Pb3CdS4 (lead cadmium sulfide) in Pmmm | r2SCAN+rVV10+SOC | ΔEf -0.63 eV/atom
V6GaSb (vanadium gallium antimonide) in Pm-3 | HSEsol+SOC | theoretical Eg 0.00 eV
CuF3 (copper fluoride) in C2/m, -2.4% biaxial strain parallel to (001) | PET-OMat-S+D3(BJ) (machine-learned potential) (remark: without LO-TO splitting) | highest phonon wavenumber at q = 0 (without LO–TO splitting) 501 1/cm
Li4SrN2 (lithium strontium nitride) in I41/amd | PET-OMAD-S (machine-learned potential) (remark: without LO-TO splitting) | highest phonon wavenumber at q = 0 (without LO–TO splitting) 717 1/cm
Heusler TiAu2In | r2SCAN | ΔEf -0.34 eV/atom
Ti3TaNb2W3Al3 in Imm2 | r2SCAN (remark: without LO-TO splitting) | highest phonon wavenumber at q = 0 (without LO–TO splitting) 345 1/cm
Nb1 S2 Te2 W1 in P-6m2 | rVV10 (remark: without LO-TO splitting) | highest phonon wavenumber at q = 0 (without LO–TO splitting) 353 1/cm
KLaSe2 (potassium lanthanum selenide) in R-3m | PBEsol | conduction-band effective mass 0.61 m_0